F-terminated monoclinic HfO₂(001) (7.6 bridging F/nm²), reacted MoF6 (split into F5Mo (on Hf and O) and F (on Hf)), adsorption density 0.95 nm⁻² | r²SCAN on r²SCAN+rVV10 geometries (remark: one of several forms of this termination; the surface is metastable, as it has a lower form; other products may be lower) | adsorbate-induced vacuum level shift relative to the adsorbate-free surface 0.37 eV
wurtzite ZnO with Ce on 2.08% of the cation sites and compensating vacancies on 2.08% of the cation sites, stress-free, one quasi-random Zn46CeO48 cell | r²SCAN+rVV10 (remark: not checked against measurements) | open-circuit longitudinal sound velocity along the c axis 6.34 km s⁻¹
c-indium oxide, hydrogen–molybdenum defect pair (Hᵢ–Mo_In), 6-fold O-coordinated In site, mean distance 2.19 Å, total magnetic moment 1 μB for q = +3 and 2 μB for q = +2 | DFT (r2SCAN) (remark: the pair isn't bound at some charges; from an extrapolated curve; such barriers missed their lab check, and real ones can be far lower) | ΔEb for electron capture, q = +3 (classical, from potential energy curves along the configuration coordinate) 0.08 eV | Eb (Marcus), electron capture, q = +3 0.09 eV
MgO(111) (hydroxylated, initial bridging OH: 13.1 nm⁻², OH replaced by Br: 13.1 nm⁻²), reaction OH(surface) + HBr(g) → Br(surface) + H2O(g), periodic surface cell, 0.92 nm² in area | r²SCAN+rVV10 (remark: not checked against measurements; a rebuilt layer, which a real surface needn't reach) | average ΔE of reaction over the coverage range from zero to the present coverage 0.39 eV | average reaction energy from 9.8 per nm² to this coverage 0.38 eV
cubic tungsten (#223), A15-type structure, fully relaxed shear deformation in the (011)[100] system | RPBE | true stress in shear at 1.4% strain 1.37 GPa | true stress in shear at 3.5% strain 3.43 GPa | true stress in shear at 7% strain 6.82 GPa | true stress in shear at 10.5% strain 10.1 GPa | true stress in shear at 14% strain 13.2 GPa | true stress in shear at 17.5% strain 16.0 GPa
hexagonal lanthanum oxide, vacancy–nitrogen defect pair (V_La–N_O), charge +2, at a 4-fold site of O, C1 symmetry, atom: the defect's N, with 2 O and 1 La as neighbours | DFT (r2SCAN) | maximum eigenvalue of the atom's 3×3 on-site Hessian block (all other atoms frozen) 55.2 eV/Å² | second-largest eigenvalue of the single-atom Hessian (all other atoms frozen) 47.2 eV/Å² | self-force constant along the softest principal axis with the rest of the lattice frozen 1.66 eV/Å²
tetragonal niobium arsenide (#109), substrate-free layer, 0.69 nm thick, parallel to the (100) plane, thickness: 4 atomic layers, top-side adsorbate: ordered O at 2.4 atoms/nm², temperature: 300 K, transport direction: [010] | PBEsol on rescaled r²SCAN geometries (remark: not checked against measurements; a slightly lower magnetic state may exist; for the clean film: a slightly lower magnetic state may exist) | ballistic conductance normalised by that of the bare film for the same transport direction 0.666
amorphous InGaZnO4 (cooled at 270 K/ps), O atom (bonded to 3 In and 1 Zn; to 4 In and 1 Zn without the defect; 3.64 Å from the defect) at interstitial H (charge -1; as a hydroxyl; nearest metals Zn at 2.3 Å, Zn at 2.4 Å, In at 3.0 Å, Ga at 3.0 Å and In at 3.0 Å) | DFT (r2SCAN) (remark: such values missed their lab check; a learned potential made the glass; metals trap two of the electrons, and in HSE06 such forms are almost never as stable as charge +1) | ¹⁷O quadrupolar coupling constant C_Q 4.19 MHz | asymmetry parameter η of the electric field gradient tensor 0.57
rutile GeO2 (P42/mnm), As on Ge's site, charge 0, spin 1/2, about D2h symmetry, nucleus: Ge with 6 O at 1.88 to 1.91 Å, 3.45 Å from the atom with the most spin, mean of 4 alike | DD-PBE0 on HSE06 geometries (remark: this charge is never the stable one) | e²qQ/h of ⁷³Ge 16.8 MHz | Voronoi spin population of the atom 0.005 electrons
In-Ga-Zn oxide (amorphous, 1:2:1 metal atomic ratio), Ga atom (bonded to 4 O; 3.55 Å from the defect) at an O vacancy (charge 0; the missing O was bonded to 1 In, 1 Ga and 1 Zn; nearest metals Ga at 1.7 Å, Zn at 1.7 Å, In at 2.9 Å, Ga at 3.1 Å and Ga at 3.2 Å) | HSE06 on r²SCAN geometries (remark: such values missed their lab check; a learned potential made the glass; includes a lasting rearrangement of the glass) | ⁷¹Ga quadrupolar coupling constant C_Q 10.2 MHz
reaction Ir(hfac)(CO)2* → Ir(CO)2* + hfac* on Ir(211) precovered with 7.7 NH per nm², 1.82 nm² cell, hfac: hexafluoroacetylacetonate | harmonic transition-state theory on optB88-vdW//rev-vdW-DF2 (remark: the same calculation in rev-vdW-DF2 missed its lab check on clean surfaces' barriers; the barrier may be far too high, as the path may not begin at the reactant's lowest pose; DFT didn't follow the whole path; may be too fast, as any rise to the separated fragments isn't counted) | log10 of the probability of reaction per impinging gas molecule at 300 °C, provided the layer does not block it 0.0
SiH₂Cl₂ on an initially clean (100) surface of TiC, coverage 0.82 per nm², reacted: split into SiH2Cl (on C and Ti) and Cl (on Ti), 1 Si-Cl bond opened | vdW-DF2 (remark: the same calculation in r2SCAN+rVV10 missed its lab check; other products may be lower) | energy of reactive adsorption from the gas phase, negative for exothermic adsorption -0.97 eV
coherent, periodic (001) multilayer of perovskite-phase BaTiO₃ and BaSnO₃, 1 and 1 cation planes in turn, stress-free, space group Amm2, pseudocubic axes a ≤ b, single domain at 0 K and fixed strain | DFT-LDA (remark: the same calculation in r2SCAN+rVV10 missed its lab check) | mean zero-frequency dielectric permittivity ε(0) 27.7 | out-of-plane static relative permittivity 27.7 | total (electronic + ionic) dielectric constant along a 27.7 | static relative permittivity along the b axis 27.7 | static permittivity εc 27.7
(0001)-oriented wurtzite ZnO between short-circuited nitrogen-terminated TiN(111) electrodes, B1-phase TiN strained in plane to the film's lattice parameters, 8 cation layers in the film, monodomain | r²SCAN+rVV10 (remark: not checked against measurements; an electrode reconstructed; an interface reacted) | normal component of the zero-field polarization for the geometry of the film's central layers, measured from the centrosymmetric layered hexagonal structure 84.1 μC/cm² | electric displacement field at the center of the film 83.3 μC/cm² | perpendicular strain ε⊥ at the centre of the film, measured from bulk with the same in-plane lattice -0.1 %
In-Ga-Zn oxide (amorphous, 3:1:1 metal atomic ratio), O atom (neighbours Ga at 2.04 Å (which has 5 O), In at 2.14 Å (5 O), Zn at 2.18 Å (4 O), In at 2.29 Å (6 O); 2.96 Å from the defect) at an O vacancy (charge +2; the missing O was bonded to 4 In; nearest metals In at 2.2 Å, In at 2.6 Å, In at 2.7 Å, In at 3.1 Å and In at 3.6 Å) | DFT (r2SCAN) (remark: not checked against measurements; a learned potential made the glass; without the cell's charged background, about 0.2 eV higher per unit of positive charge; with the core hole its sign may differ) | O 1s BE shift (initial state only) vs. mean O BE of the defect-free film 0.66 eV | initial-state oxygen 1s core-electron binding energy minus that of the same atom without the defect 0.92 eV
Ca-Mo co-doped m-ZrO₂ (P21/c), 6.25 cat% Ca and 6.25 cat% Mo, unstressed, disorder represented by a single Zr₂₈Ca₂Mo₂O₆₄ quasirandom cell | hybrid DFT (HSE06) | direction-averaged clamped-strain static permittivity 21.7 | minimum principal static dielectric constant (clamped, constant strain) 17.1 | intermediate principal static κ at fixed strain 22.6 | ε_max^S (static, largest principal value) 25.4
cubic calcium fluoride, migration of the titanium interstitial, path: the lowest for long-range travel, charge +2 | hybrid DFT (HSE06) (remark: the supercell may bias an open shell's anisotropy; not checked against measurements) | lowest principal value of the elastic dipole difference, saddle point minus orientation-averaged ground state (positive = expansive) 0.8 eV | middle eigenvalue of ΔP = P_saddle − ⟨P_ground state⟩, with ⟨ ⟩ the average over orientations (positive for lattice expansion) 6.8 eV | maximum eigenvalue of the elastic dipole difference P_saddle − ⟨Pgs⟩, with ⟨ ⟩ the average over orientations (positive = expansive) 14.8 eV
non-crystalline In-Zn oxide of metal composition In:Zn = 1:2, Zn atom (bonded to 4 O; 2.88 Å from the defect) at interstitial H (charge -1; as H on metal; nearest metals Zn at 1.6 Å, In at 1.8 Å, Zn at 2.4 Å, Zn at 2.9 Å and Zn at 3.1 Å) | DFT (r2SCAN) (remark: not checked against measurements; a learned potential made the glass; usually not the lowest form at this charge; without the cell's charged background, about 0.2 eV higher per unit of positive charge; with the core hole its sign may differ) | Zn 1s BE shift (initial state only) vs. mean Zn BE of the defect-free film 0.08 eV | initial-state zinc 1s core-electron binding energy minus that of the same atom without the defect -0.07 eV
Si2N2O (Cmc21), N on O's site, net spin 1 μB at charge 0 and 0 μB at charge -1 | HISS (remark: from an extrapolated curve; such barriers missed their lab check, and real ones can be far lower) | hole capture barrier Eb (classical, CCD, initial charge state q = -1) 0.53 eV
dimerized Si(100)-(2×1) with one terminal Si-H bond per dimer atom, etch step (*Si)SiI3 + I2(g) → *SiI + SiI4(g) (I2 breaking the last Si-Si back bond; once the site has reacted with 2 HI), simulation box with 1.18 nm² in-plane area | HSE06-D3(BJ)//r²SCAN+rVV10 (remark: not checked against measurements; may include the relief of strain in an etched pit) | reaction energy ΔEr (free reactants → free products) -1.17 eV
solid Ca(dme)(C5H5)2, molecular crystal, space group Fdd2, 2 formula units per primitive cell | r²SCAN-D4//rev-vdW-DF2 (remark: the same calculation in rev-vdW-DF2 missed its lab check on differences between like compounds; melting and decomposition are ignored; this method overstates metal-organics' vapor pressures, on average over tenfold) | log10 of the vapor pressure in Pa at 25 °C -4.1 | log10 of the vapor pressure in Pa at 150 °C 2.0 | log10 of the vapor pressure in Pa at 200 °C 3.5 | log10 of the vapor pressure in Pa at 250 °C 4.8 | sublimation temperature at 1 Torr vapor pressure 427 K
amorphous Ga2O3, O atom (bonded to 3 Ga; 2.90 Å from the defect) at an O vacancy (charge +2; the missing O was bonded to 3 Ga; nearest metals Ga at 2.1 Å, Ga at 2.1 Å, Ga at 2.2 Å, Ga at 3.1 Å and Ga at 3.1 Å) | HSE06 on r²SCAN geometries (remark: such values missed their lab check; a learned potential made the glass) | ¹⁷O quadrupolar coupling constant C_Q 7.15 MHz
splitting of the Hf–N bond of Hf(OH)₃-NH₂ (a molecular model of the oxidised surface of hafnium nitride) on reaction with HCl in water, route starting with metal binding of the new group, in 1 M pre-associated etchant with 3 extra explicit solvent waters | ωB97M-V/SMD//B3LYP-D4 (remark: this method missed its lab check; includes the metal's uptake of water; the metal may hold too few waters) | E_elec(RC) rel. to isolated reactants -226.9 kJ mol⁻¹ | electronic energy of TS1 (Hf–Cl bond formation) relative to the isolated reactants -198.5 kJ mol⁻¹ | electronic energy of the uncleaved intermediate with a new non-water group attached to the metal, relative to the sum of the isolated reactant energies -229.2 kJ mol⁻¹ | relative electronic energy of transition state 2 (Hf-N scission and H transfer, separated reactants as zero) -159.5 kJ mol⁻¹ | electronic energy of the post-reaction complex with respect to the separated reactants -227.7 kJ mol⁻¹
dangling-bond C adatom (over second-layer C, Si3 backbonds) near N-treated SiO₂/4H-SiC on the polar faces, 0.5 Å into the amorphous SiO2 from interface 1, the Si face, (0001), of 4H-SiC against nitrided SiO2, total charge -1, reaction: C-H + H in a bond of the channel → bare C + H2 | hybrid DFT (HSE06) (remark: one path at one site in one model; the bonds that change differ from those named; a lower spin state wasn't relaxed; this method missed its lab check) | energy of the initial state relative to the neutral dangling bond alone, H2 in the gas and an electron at the conduction edge of 4H-SiC -3.83 eV | energy of the transition state relative to the neutral dangling bond alone, H2 in the gas and an electron at the conduction edge of 4H-SiC 0.59 eV | energy of the final state relative to the neutral dangling bond alone, H2 in the gas and an electron at the conduction edge of 4H-SiC -0.24 eV
cubic InAl₃P₄ (#215), copper substituting for indium (Cu_In), alloy with ordered site occupancies | DFT (r2SCAN) (remark: this charge state isn't settled) | shortest Cu–P separation, defect charge +1 2.33 Å | magnitude of the Cu displacement from its lattice site for defect charge +1 0.01 Å | shortest Cu–P separation, defect charge 0 2.30 Å | magnitude of the Cu displacement from its lattice site for defect charge 0 0.09 Å
second TS in the H₂PO₄⁻ cleavage of the Si-O bond of Si(OSiH₃)(CH₃)₂-OSiH₃ in water (cluster model of low-k organosilicate), 3 further explicit waters, etchant at 1 mol/L, associative path; at this point: Si-O breaks and H transfer | ωB97M-V/SMD//B3LYP-D4 | WBI(Si–O_leaving) 0.33 | charge of the central Si in Knizia's intrinsic atomic orbital scheme 1.65 e | IAO charge q(O) of the leaving atom -1.00 e
α-quartz SiO₂(101̄0) with 7.6 vicinal OH/nm², C atom (in C5H16NSi, which has no bond to the surface; bonded to 3 H and Si; C-Si 1.85 Å; one of 2 alike) of reacted SiMe3(NMe2) (turned into C5H16NSi (with H from the slab, with no bond to the surface)), adsorption density 0.76 nm⁻² | r²SCAN on r²SCAN+rVV10 geometries (remark: other products may be lower) | ground-state Bader charge of C -0.80 e | C Bader charge (core-hole state, incl. hole charge) -1.43 e | extra electrons in the adsorbate's Bader volumes with the core hole relative to the ground state (overestimate of charge transfer) 0.06
Pca2₁ HfO₂:N (3.12% anion-site substitution, 1.56% of O sites vacant for charge compensation), (001) film, 0% biaxial strain, Hf₃₂O₆₁N₂ supercell, uniform switching with O crossing the cation planes via Pbcm | DFT (PBEsol) (remark: not checked against measurements) | energy barrier for polarization reversal 181.9 meV per formula unit | ΔE between final and initial polarization states, E_final − E_initial, with dopants kept on their original sites 20.0 meV per formula unit | spontaneous polarization Ps (half the switched charge along c) 67.2 μC/cm²
oxygen-vacancy–nitrogen complex near the interface of an amorphous HfO₂ film on amorphous InGa₃Zn₂O₈, a-InGa₃Zn₂O₈ side of interface 1, d = 1.4 Å | TASK (remark: one site in one model; a metastable level in HSE06; the glass itself may hold the carrier; includes a wider rearrangement of the stack; the same calculation in HSE06 missed its lab check) | (+1/0) charge transition level above the a-InGa₃Zn₂O₈ VBM 2.18 eV
zinc oxide, hydrogen–silicon defect pair (Hᵢ–Si_Zn), spin state with total moment 1 μB for defect charge +2 and 0 μB for defect charge +1 | DFT (r2SCAN) (remark: one charge is never the lowest (negative U); the pair isn't bound at some charges; such barriers missed their lab check, and real ones can be far lower) | ΔEb for electron capture, q = +2 (classical, from potential energy curves along the configuration coordinate) 0.01 eV | hole capture barrier Eb (classical, CCD, initial charge state q = +1) 0.18 eV
polar o-HfO₂ with 12.5% of the cations replaced by Ti, Hf₂₈Ti₄O₆₄ SQS supercell, one configuration, matched to the polar phase's (111) plane at -2% biaxial strain, own lowest-energy orientation | DFT-LDA (remark: not checked against measurements) | energy relative to the polar o-phase (Pca2_1) film 0.0 meV per formula unit
the reaction Ru(CH2CHCHCH2)(CO)3* → Ru(CH2CHCHCH)(CO)3* + H* on Ru(0001) precovered with 10.1 O per nm², 1.59 nm² cell | optB88-vdW//rev-vdW-DF2 (remark: the same calculation in rev-vdW-DF2 missed its lab check on clean surfaces' barriers) | transition-state level on the energy profile, with the gas-phase reactant as zero -0.34 eV | transition-state destabilisation relative to the clean surface, both energies referenced to the gas (positive = less stable) 3.32 eV